First-principles data

We ran r²SCAN on ScTeI7 in P-1, no. 2 and found that its ΔEf is -0.7 eV atom⁻¹.
When Ba3Sr6La6Al6Re4O35 in Immm, no. 71 is calculated with r²SCAN, the ΔEf is -3.1 eV atom⁻¹.
We ran r²SCAN on AlB2-type UB2 and found that its ΔEf is -0.6 eV atom⁻¹. In the lab, UB2 (P6/mmm) shows a formation enthalpy of -39.3 kcal/mol (298 K).
When Ba2SrWO6 in R-3, no. 148 is calculated with HSE, the ΔEf is -2.8 eV atom⁻¹.
When Nb2Se5 in P2_1/m, no. 11 is calculated with r2SCAN+rVV10, the ΔEf is -0.9 eV atom⁻¹.
When Cs5LuNi4O10 in I-4, no. 82 is calculated with r²SCAN, the ΔEf is -1.5 eV atom⁻¹.
We ran r2SCAN+rVV10 on LaCuSiTe4 in P-42m, no. 111 (no spin) and found that its ΔEf is -0.7 eV atom⁻¹.
We ran r²SCAN on Na2HgSn in P4/nmm, no. 129 and found that its ΔEf is -0.2 eV atom⁻¹.